Within r2SCAN+rVV10, the band of the O-H stretch of hydrogen-bonded OH bonded to Si (the lower in wavenumber of 2 such; one mode per cell) at the reacting site after the step Hf-O-H* + AlMe3 → Hf-O-AlMe2* + CH4 (earlier: HfCl4 binds at O-H and loses Cl as HCl, then H2O replaces the grafted group's Cl with OH, releasing HCl (three times)) on Q³ α-cristobalite SiO2(101) surface (4.9 SiOH nm⁻²) (1.6 nm² cell) (remark: the product may have lower forms) is found to have a mean length of the stretching bonds of 0.995 Å, a Cartesian force constant between the bond's two atoms (along the bond) of 34.7 eV/Å² and a hydrogen-bond length from H to O of 1.67 Å.